Computed values

| Compound | Symmetry | Functional | Remark | Energy of mixing ΔE_mix (reference states: MgZn7O8 and MgZn7S8, both in space group P3m1) [meV/atom] |
|---|---|---|---|---|
| MgZn7S4O4 | Cm | r²SCAN+D4 | doubtful: it includes the strain energy of another functional's geometry | 72.91 |